CdBeSe2 in Pna2_1 by r2SCAN+rVV10 → D_calc 5.27 g/cm³, decomposition energy ΔEd (compound minus competing phases) 20 meV/atom, cohesive energy Ec 3.46 eV per atom